First-principles data

Q: What does PBEsol give for GaGe3Si6 [I-4m2, tetragonal]?
A: The E_form is 0.04 eV atom⁻¹.

Task: estimate the r²SCAN+rVV10 result for NaTl2BiCl6 [Fm-3m, cubic].
Answer: volume 29.7 Å³/atom

Q: What does r2SCAN give for gallium(III) phosphate (GaPO4) [Pnma, orthorhombic]?
A: The static ε_r is 8.7.
In the lab, GaPO4 (alpha-quartz type, P3121) shows a static permittivity of 6.6 (single crystal, along c, 298 K, clamped).

Q: What does r²SCAN+D4 give for MoTe2O7 [Pmn21, orthorhombic]?
A: The theoretical density is 4.85 g/cm3 and the formation energy with respect to competing phases is 34 meV/atom.

Q: What does an independent-particle absorption spectrum (r²SCAN, shifted to HSE06's gap) give for Li2ZnGeS4 [Pmn21, orthorhombic]?
A: The optical anisotropy Δn (589 nm) is 0.038, the real part of the complex refractive index at 589 nm is 2.24 and the theoretical optical absorption edge minus bandgap is 0.12 eV.

Task: estimate the r²SCAN+rVV10 result for Sr3In8Pb2Te3 [P4/mmm].
Answer: volume 31.3 Å³/atom

Task: estimate the r²SCAN+rVV10 result for KUO2(BO3) [P1, triclinic].
Answer: minimum optical vibrational frequency 100 cm⁻¹, highest optical phonon frequency for q → 0 including the nonanalytic term 1433 cm⁻¹, total width Δω of the hyperbolic spectral ranges 468 cm⁻¹ and frequency of the softest polar mode 100 cm⁻¹

Task: estimate the r²SCAN+rVV10 result for PbBi2HgTe4 [P3m1].
Answer: net magnetization 0.00 μB/atom

Task: estimate the LDA result for LiSnSb [F-43m, cubic].
Answer: net magnetization 0.00 μB/atom

Task: estimate the r²SCAN, of the electrons alone, at long wavelengths result for barium fluoride iodide (BaIF) [Pnma, orthorhombic].
Answer: refractive index 1.784 and Δn 0.036

Q: What does r2SCAN give for TbNi2Si6 [Cmcm] (remark: 4f moments left out)?
A: The net magnetization is 0.00 μB/atom.

Task: estimate the r²SCAN+rVV10 result for RbZr2Pd2As3 [P-4m2].
Answer: E_form -0.85 eV atom⁻¹

Task: estimate the r2SCAN result for LaH2Se2Cl [P21/m, monoclinic].
Answer: theoretical density 4.28 g/cm3, formation energy with respect to competing phases 12 meV/atom and E_coh per atom 3.78 eV atom⁻¹

Task: estimate the PBEsol result for Ti3Te [Pm-3n].
Answer: E_form -0.40 eV atom⁻¹

Q: What does r²SCAN with the coupling to phonons give for scandium digermanide (ScGe2) [Cmcm, orthorhombic]?
A: The electronic specific heat coefficient γ calculated with r2SCAN is 3.90 mJ/(mol K²).

Q: What does HSE06 give for LiAlSi [F-43m]?
A: The theoretical band gap is 0.48 eV.

Q: What does HSE06 give for HgSiO3 [R-3, rhombohedral]?
A: The theoretical direct gap E_g^dir is 1.88 eV, the theoretical density is 8.43 g/cm3 and the formation energy with respect to competing phases is 225 meV/atom.

Task: estimate the HSE06 result for chalcopyrite lithium aluminum ditelluride.
Answer: theoretical direct gap E_g^dir 3.13 eV and theoretical E_g (with SOC) 2.89 eV

Q: What does r2SCAN give for β-MgPd3 [Pm-3m, cubic]?
A: The E_form is -0.46 eV atom⁻¹.

Q: What does r2SCAN give for BaHfN2 [P4/nmm] (remark: without LO-TO splitting)?
A: The ω_max(Γ) is 717 cm⁻¹.

Task: estimate the r2SCAN result for lithium hydride (LiH) [P63/mmc, hexagonal].
Answer: theoretical density 0.81 g/cm3, formation energy with respect to competing phases 53 meV/atom and E_coh per atom 2.37 eV atom⁻¹
Experiment gives LiH (Fm-3m) a density of 783 kg/m³ (298 K, 7Li isotope) and a cohesive energy of 2.423 eV per atom (298 K).

Task: estimate the DD-RSH-CAM with spin-orbit coupling result for Zn2SeIBr [Imm2, orthorhombic].
Answer: theoretical band gap 3.72 eV

Q: What does r²SCAN+rVV10, averaged at 300 K give for ordered MnSe0.25S0.75 [P4/mmm, tetragonal]?
A: The average hole effective mass is 0.39 m0.

Q: What does r2SCAN give for UIrGa5 [P4/mmm, tetragonal]?
A: The largest site-resolved magnetic moment is 2.21 Bohr magnetons, the saturation magnetization is 0.00 T, the abs((N_↑ − N_↓)/(N_↑ + N_↓)) at E_F is 0.0 % and the energy gain of the FM state over the most stable alternative spin configuration is -117 meV per magnetic atom.